W-doped Σ3 (111)[1-10] coherent twin grain boundary of fcc Ir, on Ir sites, solute coverage 3.12 atoms/nm² by r2SCAN + Landauer transport (remark: this method missed its lab check on pure metals' clean boundaries; may not be converged) -> segregation-induced change in GB specific resistance 0.189 fΩ m², ASR (area-specific resistance) 0.286 fΩ m², mean electron reflection probability 35.1 %, Landauer–Büttiker conductance per unit area 1.224 ×10¹⁵ S/m²
Co-doped Σ3 (111)[1-10] coherent twin grain boundary of fcc Rh, on Rh sites, solute coverage 1.33 atoms/nm² by PBEsol + Landauer transport (remark: the same calculation in r2SCAN missed its lab check on pure metals' clean boundaries; what a magnetic solute adds depends strongly on the functional; may not be converged) -> segregation-induced change in GB specific resistance 0.0334 fΩ m², ASR (area-specific resistance) 0.111 fΩ m², mean electron reflection probability 19.7 %, Landauer–Büttiker conductance per unit area 1.767 ×10¹⁵ S/m²
N at the Σ3 [1-10] symmetric tilt grain boundary with (111) boundary plane in bcc W, interstitial segregant, 1.44 atoms/nm² of boundary by PBEsol + Landauer transport (remark: the same calculation in r2SCAN missed its lab check on pure metals' clean boundaries; may not be converged) -> segregation-induced change in GB specific resistance -0.14 fΩ m², ASR (area-specific resistance) 1.27 fΩ m², mean electron reflection probability 54.2 %, Landauer–Büttiker conductance per unit area 0.4252 ×10¹⁵ S/m²
Ti at the [001] Σ17 (410) symmetric tilt GB in fcc Cu, on Cu sites, solute coverage 1.26 atoms/nm² by r2SCAN + Landauer transport (remark: this method missed its lab check on pure metals' clean boundaries; what a magnetic solute adds depends strongly on the functional; the functionals differ on the solute's moment; may not be converged) -> segregation-induced change in GB specific resistance 0.153 fΩ m², ASR (area-specific resistance) 0.282 fΩ m², mean electron reflection probability 24.3 %, Landauer–Büttiker conductance per unit area 0.8602 ×10¹⁵ S/m²